First-principles data

r2SCAN meta-GGA predicts that a Zn atom (bonded to 4 O; 3.93 Å from the defect) at an O vacancy holding one H (charge +1; as H on metal; the missing O was bonded to 1 Ga and 3 Zn; nearest metals Zn at 1.8 Å, Zn at 1.9 Å, Zn at 2.6 Å, Ga at 3.0 Å and In at 3.4 Å) in InGaZnO4 with an amorphous structure (remark: not checked against measurements; a learned potential made the glass; without the cell's charged background, about 0.2 eV higher per unit of positive charge; with the core hole its sign may differ) has an initial-state Zn 1s binding-energy shift (relative to its element's mean in the defect-free film) of -0.53 eV and an initial-state Zn 1s binding-energy shift (relative to the same atom without the defect) of -0.22 eV.